Simulation summary

Compound & System & Theory & Remark & Result \\
\hline
amorphous In-Ga-Zn-O (In:Ga:Zn = 1:3:2) & O atom (bonded to 2 In, 1 Ga and 1 Zn; to 1 In, 1 Ga and 1 Zn without the defect; 3.89 Å from the defect) at interstitial H (charge -1; as H on metal; nearest metals Zn at 1.7 Å, In at 1.8 Å, Ga at 2.8 Å, In at 3.2 Å and Zn at 3.2 Å) & DFT (r2SCAN) & such values missed their lab check; a learned potential made the glass; the structure isn't a minimum in HSE06; usually not the lowest form at this charge & oxygen-17 quadrupolar coupling C_Q 3.33 MHz; electric field gradient asymmetry parameter 0.69 \\
a-InGaZnO4 at a low density of 4.75 g/cm³ & O atom (bonded to 2 Ga and 1 Zn; 3.94 Å from the defect) at an O vacancy (charge +2; the missing O was bonded to 1 In, 1 Ga and 1 Zn; nearest metals Zn at 1.9 Å, In at 2.2 Å, Ga at 2.5 Å, Ga at 3.2 Å and Ga at 3.3 Å) & HSE06 on r2SCAN geometries & such values missed their lab check; a learned potential made the glass & oxygen-17 quadrupolar coupling C_Q 4.35 MHz \\
amorphous In-Ga-Zn-O (In:Ga:Zn = 3:1:1) & O atom (bonded to 3 In; 3.84 Å from the defect) at an O vacancy (charge 0; the missing O was bonded to 4 In; nearest metals In at 1.9 Å, In at 2.0 Å, In at 2.6 Å, In at 2.6 Å and In at 3.6 Å) & DFT (r2SCAN) & such values missed their lab check; a learned potential made the glass & oxygen-17 quadrupolar coupling C_Q -4.18 MHz; electric field gradient asymmetry parameter 0.84 \\
amorphous In-Ga-Zn-O (In:Ga:Zn = 5:1:6) & O atom (bonded to 1 In and 2 Ga at 1.85 to 2.17 Å), quenched sample no. 3, free of defects & LAK on r2SCAN geometries & such values missed their lab check; a learned potential made the glass & oxygen-17 quadrupolar coupling C_Q 5.34 MHz \\
amorphous In-Ga-Zn-O (In:Ga:Zn = 2:1:3) & O atom (bonded to 2 In, 1 Ga and 1 Zn; 3.29 Å from the defect) at an O vacancy (charge +2; the missing O was bonded to 2 In and 1 Zn; nearest metals Zn at 2.1 Å, In at 2.2 Å, In at 2.3 Å, In at 3.3 Å and Zn at 3.5 Å) & HSE06 on r2SCAN geometries & such values missed their lab check; a learned potential made the glass; the sign means little, as η is near 1 & oxygen-17 quadrupolar coupling C_Q 3.71 MHz \\
amorphous In-Ga-Zn-O (In:Ga:Zn = 2:2:1) & O atom (bonded to 3 In and 1 Zn; to 3 In without the defect; 3.38 Å from the defect) at interstitial H (charge -1; as a hydroxyl; nearest metals In at 2.6 Å, Ga at 2.7 Å, In at 2.8 Å, In at 2.9 Å and In at 2.9 Å) & HSE06 on r2SCAN geometries & such values missed their lab check; a learned potential made the glass; the structure isn't a minimum in HSE06; metals trap two of the electrons, and in HSE06 such forms are almost never as stable as charge +1; includes a lasting rearrangement of the glass & oxygen-17 quadrupolar coupling C_Q -2.54 MHz \\
a-In2O3 & O atom (bonded to 4 In; 3.18 Å from the defect) at interstitial H (charge -1; as H on metal; nearest metals In at 1.8 Å, In at 2.0 Å, In at 3.1 Å, In at 3.4 Å and In at 3.4 Å) & DFT (r2SCAN) & such values missed their lab check; a learned potential made the glass; usually not the lowest form at this charge; includes a lasting rearrangement of the glass & oxygen-17 quadrupolar coupling C_Q 2.15 MHz; electric field gradient asymmetry parameter 0.17 \\
amorphous In-Ga-Zn oxide (In:Ga:Zn = 2:1:2) & O atom (bonded to 2 In, 1 Ga and 1 Zn; 3.13 Å from the defect) at an O vacancy holding one H (charge -1; as H on metal; the missing O was bonded to 3 In and 1 Ga; nearest metals Ga at 1.6 Å, In at 2.2 Å, In at 2.4 Å, In at 2.5 Å and Ga at 3.4 Å) & DFT (r2SCAN) & such values missed their lab check; a learned potential made the glass; the structure isn't a minimum in HSE06; it may ionize in a larger cell; metals trap two of the electrons, and in HSE06 such forms are almost never as stable as charge +1 & oxygen-17 quadrupolar coupling C_Q -2.70 MHz; electric field gradient asymmetry parameter 0.73 \\
amorphous In-Ga-Zn-O (In:Ga:Zn = 2:1:1) & O atom (bonded to 2 In and 2 Zn; 2.49 Å from the defect) at an O vacancy holding one H (charge -1; as H on metal; the missing O was bonded to 1 In, 1 Ga and 2 Zn; nearest metals In at 1.8 Å, Zn at 2.0 Å, Zn at 2.3 Å, Ga at 2.7 Å and Ga at 3.5 Å) & LAK on r2SCAN geometries & such values missed their lab check; a learned potential made the glass; it may ionize in a larger cell; metals trap two of the electrons, and in HSE06 such forms are almost never as stable as charge +1 & oxygen-17 quadrupolar coupling C_Q -1.50 MHz \\
amorphous In-Ga-Zn oxide (In:Ga:Zn = 1:3:6) & O atom (bonded to 3 Zn; 3.62 Å from the defect) at interstitial H (charge -1; as a hydroxyl; nearest metals Ga at 2.3 Å, Zn at 2.4 Å, Zn at 2.7 Å, Zn at 2.8 Å and In at 3.0 Å) & HSE06 on r2SCAN geometries & such values missed their lab check; a learned potential made the glass; metals trap two of the electrons, and in HSE06 such forms are almost never as stable as charge +1 & oxygen-17 quadrupolar coupling C_Q 4.25 MHz \\
amorphous In-Ga-Zn-O (In:Ga:Zn = 5:1:3) & O atom (bonded to 3 In and 1 Zn; 3.86 Å from the defect) at interstitial H (charge -1; as H on metal; nearest metals In at 1.8 Å, Ga at 2.0 Å, Ga at 2.6 Å, Zn at 2.8 Å and In at 3.4 Å) & LAK on r2SCAN geometries & such values missed their lab check; a learned potential made the glass; usually not the lowest form at this charge & oxygen-17 quadrupolar coupling C_Q 2.56 MHz \\
a-In-Zn-O (cation ratio In:Zn = 1:1) & O atom (bonded to 3 In and 1 Zn; 3.79 Å from the defect) at an O vacancy (charge 0; the missing O was bonded to 1 In and 3 Zn; nearest metals Zn at 1.4 Å, Zn at 1.8 Å, Zn at 1.9 Å, In at 2.3 Å and Zn at 3.0 Å) & DFT (r2SCAN) & such values missed their lab check; a learned potential made the glass & oxygen-17 quadrupolar coupling C_Q 1.72 MHz; electric field gradient asymmetry parameter 0.80 \\
a-In-Zn-O (cation ratio In:Zn = 1:3) & O atom (bonded to 2 In and 2 Zn; 3.65 Å from the defect) at an O vacancy holding one H (charge -1; as H on metal; the missing O was bonded to 4 Zn; nearest metals Zn at 1.3 Å, Zn at 1.7 Å, Zn at 1.7 Å, Zn at 2.8 Å and In at 3.3 Å) & HSE06 on r2SCAN geometries & such values missed their lab check; a learned potential made the glass; it may ionize in a larger cell; metals trap two of the electrons, and in HSE06 such forms are almost never as stable as charge +1; includes a lasting rearrangement of the glass & oxygen-17 quadrupolar coupling C_Q -1.83 MHz \\
a-In-Ga-O (cation ratio In:Ga = 1:5) & O atom (bonded to 3 Ga; 3.72 Å from the defect) at interstitial H (charge +1; as a hydroxyl; nearest metals Ga at 2.4 Å, Ga at 2.5 Å, In at 2.5 Å, Ga at 2.8 Å and Ga at 2.9 Å) & LAK on r2SCAN geometries & such values missed their lab check; a learned potential made the glass & oxygen-17 quadrupolar coupling C_Q 6.77 MHz \\
amorphous In-Ga-Zn-O (In:Ga:Zn = 2:3:1) & O atom (bonded to 3 Ga at 1.80 to 1.94 Å), quenched sample no. 2, free of defects & LAK on r2SCAN geometries & such values missed their lab check; a learned potential made the glass & oxygen-17 quadrupolar coupling C_Q 4.79 MHz \\
a-In-Zn-O (cation ratio In:Zn = 5:1) & O atom (bonded to 1 In and 3 Zn; 2.91 Å from the defect) at interstitial H (charge +1; as a hydroxyl; nearest metals Zn at 2.2 Å, In at 2.5 Å, In at 2.5 Å, Zn at 2.7 Å and In at 2.8 Å) & HSE06 on r2SCAN geometries & such values missed their lab check; a learned potential made the glass & oxygen-17 quadrupolar coupling C_Q -2.73 MHz \\
amorphous In-Ga-Zn oxide (In:Ga:Zn = 1:1:2) & O atom (bonded to 3 In and 1 Zn; 2.49 Å from the defect) at an O vacancy holding one H (charge -1; as H on metal; the missing O was bonded to 1 Ga and 2 Zn; nearest metals Zn at 1.6 Å, Zn at 1.9 Å, Ga at 2.0 Å, Zn at 2.9 Å and Ga at 3.3 Å) & LAK on r2SCAN geometries & such values missed their lab check; a learned potential made the glass; it may ionize in a larger cell; metals trap two of the electrons, and in HSE06 such forms are almost never as stable as charge +1 & oxygen-17 quadrupolar coupling C_Q 3.98 MHz \\
a-Ga2O3 & O atom (bonded to 3 Ga at 1.79 to 1.93 Å), quenched sample no. 2, free of defects & r2SCAN with semicore states & such values missed their lab check; a learned potential made the glass & oxygen-17 quadrupolar coupling C_Q 4.41 MHz \\
a-In-Zn-O (cation ratio In:Zn = 2:1) & O atom (bonded to 3 In; 3.13 Å from the defect) at an O vacancy holding one H (charge -1; as H on metal; the missing O was bonded to 3 In; nearest metals In at 1.5 Å, In at 2.1 Å, In at 2.4 Å, Zn at 2.4 Å and In at 3.6 Å) & LAK on r2SCAN geometries & such values missed their lab check; a learned potential made the glass; it may ionize in a larger cell; metals trap two of the electrons, and in HSE06 such forms are almost never as stable as charge +1; includes a lasting rearrangement of the glass & oxygen-17 quadrupolar coupling C_Q -4.58 MHz \\
amorphous In-Ga oxide (In:Ga = 3:1) & O atom (bonded to 2 In and 1 Ga; 3.33 Å from the defect) at an O vacancy (charge 0; the missing O was bonded to 2 In and 2 Ga; nearest metals Ga at 1.8 Å, In at 1.9 Å, Ga at 2.2 Å, In at 2.7 Å and Ga at 3.3 Å) & LAK on r2SCAN geometries & such values missed their lab check; a learned potential made the glass; it may ionize in a larger cell & oxygen-17 quadrupolar coupling C_Q 5.43 MHz \\
amorphous In-Ga-Zn oxide (In:Ga:Zn = 4:1:1) & O atom (bonded to 3 In and 1 Zn; 3.85 Å from the defect) at interstitial H (charge +1; as a hydroxyl; nearest metals Ga at 2.4 Å, In at 2.6 Å, In at 2.6 Å, In at 2.9 Å and Ga at 3.2 Å) & HSE06 on r2SCAN geometries & such values missed their lab check; a learned potential made the glass & oxygen-17 quadrupolar coupling C_Q -4.69 MHz \\
amorphous In-Ga-Zn-O (In:Ga:Zn = 1:2:1) & O atom (bonded to 1 In, 2 Ga and 1 Zn; 3.19 Å from the defect) at an O vacancy holding one H (charge +1; as H on metal; the missing O was bonded to 1 Ga and 3 Zn; nearest metals Zn at 1.7 Å, Zn at 1.9 Å, Zn at 2.1 Å, Ga at 2.7 Å and In at 3.5 Å) & DFT (r2SCAN) & such values missed their lab check; a learned potential made the glass & oxygen-17 quadrupolar coupling C_Q 1.47 MHz; electric field gradient asymmetry parameter 0.48 \\
amorphous In-Zn oxide (In:Zn = 1:5) & O atom (bonded to 3 In and 1 Zn; 3.58 Å from the defect) at interstitial H (charge -1; as H on metal; nearest metals Zn at 1.7 Å, Zn at 1.9 Å, In at 2.5 Å, Zn at 2.6 Å and Zn at 2.7 Å) & HSE06 on r2SCAN geometries & such values missed their lab check; a learned potential made the glass; usually not the lowest form at this charge & oxygen-17 quadrupolar coupling C_Q 3.10 MHz \\
amorphous In-Ga oxide (In:Ga = 2:1) & O atom (bonded to 3 In and 1 Ga at 2.13 to 2.23 Å), defect-free, quenched sample 2 & DFT (r2SCAN) & such values missed their lab check; a learned potential made the glass & oxygen-17 quadrupolar coupling C_Q 2.70 MHz; electric field gradient asymmetry parameter 0.08 \\
amorphous In-Ga-Zn-O (In:Ga:Zn = 10:1:1) & O atom (bonded to 2 In and 2 Zn; 3.07 Å from the defect) at an O vacancy holding one H (charge -1; as H on metal; the missing O was bonded to 3 In and 1 Zn; nearest metals In at 1.7 Å, In at 2.0 Å, In at 2.3 Å, In at 3.5 Å and In at 3.9 Å) & HSE06 on r2SCAN geometries & such values missed their lab check; a learned potential made the glass; it may ionize in a larger cell; metals trap two of the electrons, and in HSE06 such forms are almost never as stable as charge +1 & oxygen-17 quadrupolar coupling C_Q 1.18 MHz \\
a-In-Zn-O (cation ratio In:Zn = 1:2) & O atom (bonded to 2 In and 2 Zn at 2.01 to 2.13 Å), quenched sample no. 1, free of defects & LAK on r2SCAN geometries & such values missed their lab check; a learned potential made the glass & oxygen-17 quadrupolar coupling C_Q -3.37 MHz \\
amorphous In-Ga-Zn-O (In:Ga:Zn = 4:2:3) & O atom (bonded to 2 In and 2 Zn at 2.02 to 2.12 Å), quenched sample no. 1, free of defects & LAK on r2SCAN geometries & such values missed their lab check; a learned potential made the glass & oxygen-17 quadrupolar coupling C_Q 2.13 MHz \\